Computed values

Calculations on a Cd-for-In substitution (site 1 of 2) in CaIn6Sn in No. 123 (site fraction 1/24) with N12 (remark: doubtful) yield an electronic DOS in a window of about ±0.4 eV centered on the Fermi energy of 0.427 states/eV per atom.
With PBEsol, we obtain for a neutral Ti-on-Ge antisite in TiIrGe in Pnma (24-atom cell) an electronic DOS in a window of about ±0.4 eV centered on the Fermi energy of 0.686 states/eV per atom.
With PBEsol, we obtain for a neutral missing Au atom in La2Au2Al in No. 127 (30-atom supercell) an electronic DOS in a window of about ±0.4 eV centered on the Fermi energy of 0.766 states/eV per atom.
Calculations on hexagonal ZrO in No. 189 with SCAN yield an electronic DOS in a window of about ±0.4 eV centered on the Fermi energy of 0.054 states/eV per atom.
Calculations on a neutral missing Fe atom (next to 4 Fe and 4 Mn) in MnFe2Al in No. 216 (32-atom supercell) with r2SCAN yield an electronic DOS in a window of about ±0.4 eV centered on the Fermi energy of 0.801 states/eV per atom, a spin polarization near EF of -7.20 % and a maximum atom-resolved spin moment of 3.396 μB.
With rev-vdW-DF2, we obtain for a neutral Bi interstitial in PtPd3Bi8 in R-3 (24-atom cell) (remark: doubtful: the cells may differ in a second way, such as a distortion that only some of them made, so their differences needn't come from the stated change) an electronic DOS in a window of about ±0.4 eV centered on the Fermi energy of 0.475 states/eV per atom.
With PBEsol, we obtain for Hf2MnPd9 in No. 123 an electronic DOS in a window of about ±0.4 eV centered on the Fermi energy of 0.494 states/eV per atom, a spin polarization near EF of 15.96 % and a maximum atom-resolved spin moment of 4.014 μB.
Calculations on a neutral missing Sc atom (site 2 of 2) in Sc2S in No. 186 (24-atom supercell) with HISS yield an electronic DOS in a window of about ±0.4 eV centered on the Fermi energy of 0.648 states/eV per atom.
With r²SCAN-L, we obtain for I substituting for Se (site 2 of 3) in MgSn4Se5 in C2/m (1 in 15) an electronic DOS in a window of about ±0.4 eV centered on the Fermi energy of 0.154 states/eV per atom.
Calculations on U3Pt3Sn4 in No. 220 with r2SCAN (remark: not the ground state) yield an electronic DOS in a window of about ±0.4 eV centered on the Fermi energy of 1.292 states/eV per atom, a spin polarization near EF of 29.37 % and a maximum atom-resolved spin moment of 2.267 μB.
With r2SCAN, we obtain for neutral antisite Pt on the Cu sublattice (next to 9 Cu and 4 Pt) in PtAgCu3 in No. 107 (25-atom supercell) an electronic DOS in a window of about ±0.4 eV centered on the Fermi energy of 0.409 states/eV per atom.
Calculations on a neutral missing Ga atom (site 2 of 3) in Ba2PdZn3Ga4 in No. 115 (30-atom supercell) with r2SCAN yield an electronic DOS in a window of about ±0.4 eV centered on the Fermi energy of 0.470 states/eV per atom.
With PBEsol, we obtain for a Cl-for-O substitution in MgLa2NbO6 in No. 148 (site fraction 1/18) an electronic DOS in a window of about ±0.4 eV centered on the Fermi energy of 0.523 states/eV per atom.
Calculations on Hf substituting for Ca in CaCuO2 in P4/mmm (1 in 8) with HSE06 yield an electronic DOS in a window of about ±0.4 eV centered on the Fermi energy of 0.130 states/eV per atom.
Calculations on Bi substituting for Al (site 4 of 7) in MoAl4 in Cm (1 in 24) with AM05 yield an electronic DOS in a window of about ±0.4 eV centered on the Fermi energy of 0.220 states/eV per atom.
Calculations on a neutral Y interstitial in YCu3Al2 in No. 191 (54-atom supercell) with r2SCAN yield an electronic DOS in a window of about ±0.4 eV centered on the Fermi energy of 0.429 states/eV per atom.
With AM05, we obtain for Hf substituting for Ca in Ca2YAu2AgIn3 in Cm (1 in 6) an electronic DOS in a window of about ±0.4 eV centered on the Fermi energy of 0.470 states/eV per atom.
Calculations on Fe substituting for Pt (site 1 of 2) in CoPt3Ni4 in P4/mmm (8.33% Fe) with PBEsol yield an electronic DOS in a window of about ±0.4 eV centered on the Fermi energy of 1.319 states/eV per atom, a spin polarization near EF of -42.30 %, a net μ_spin per cell of 23.32 μB and a maximum atom-resolved spin moment of 3.069 μB.
Calculations on YPt9Ga2 in No. 123 with r²SCAN+SOC yield an electronic DOS in a window of about ±0.4 eV centered on the Fermi energy of 0.557 states/eV per atom.
Calculations on Sc3IrGa5 in No. 157 with r²SCAN+SOC yield an electronic DOS in a window of about ±0.4 eV centered on the Fermi energy of 0.324 states/eV per atom.
Calculations on a neutral missing Zn atom in CaLa2Zn in No. 99 (32-atom supercell) with r2SCAN yield an electronic DOS in a window of about ±0.4 eV centered on the Fermi energy of 1.123 states/eV per atom.
Calculations on Al substituting for Ge in SrCo3Ge2 in P6/mmm (1 in 12) with LDA yield an electronic DOS in a window of about ±0.4 eV centered on the Fermi energy of 1.098 states/eV per atom.
Calculations on MgYCo2Cu2 in No. 44 with r2SCAN yield an electronic DOS in a window of about ±0.4 eV centered on the Fermi energy of 0.647 states/eV per atom, a spin polarization near EF of -29.38 % and a maximum atom-resolved spin moment of 1.350 μB.
With r2SCAN, we obtain for NbRh in No. 10 an electronic DOS in a window of about ±0.4 eV centered on the Fermi energy of 0.924 states/eV per atom.
With WC, we obtain for L12 Pt3Sn in Pm-3m an electronic DOS in a window of about ±0.4 eV centered on the Fermi energy of 0.347 states/eV per atom.
Calculations on a neutral C interstitial defect in RuPt4Pd3 in No. 139 (32-atom supercell) with r²SCAN+SOC yield an electronic DOS in a window of about ±0.4 eV centered on the Fermi energy of 1.232 states/eV per atom.
Calculations on Ca9Ag18CdGa17 in I4mm with WC yield an electronic DOS in a window of about ±0.4 eV centered on the Fermi energy of 0.484 states/eV per atom.
Calculations on Zr3TiCo2Ge2 in No. 6 with PBEsol yield an electronic DOS in a window of about ±0.4 eV centered on the Fermi energy of 0.872 states/eV per atom.
With vdW-DF-cx, we obtain for Sr2Ni4SnSb3 in No. 115 an electronic DOS in a window of about ±0.4 eV centered on the Fermi energy of 0.615 states/eV per atom.
Calculations on a Ba-for-Ca substitution in Ca2PtNi3 in No. 166 (site fraction 1/8) with r²SCAN+SOC yield an electronic DOS in a window of about ±0.4 eV centered on the Fermi energy of 0.733 states/eV per atom.
With PBEsol+SOC, we obtain for ZrCr6P4 in No. 187 an electronic DOS in a window of about ±0.4 eV centered on the Fermi energy of 1.099 states/eV per atom.
Calculations on a Ni-for-Pd substitution (site 3 of 3) in Sr2Pd4Sn3As in No. 115 (site fraction 1/16) with HSE06 yield an electronic DOS in a window of about ±0.4 eV centered on the Fermi energy of 0.390 states/eV per atom.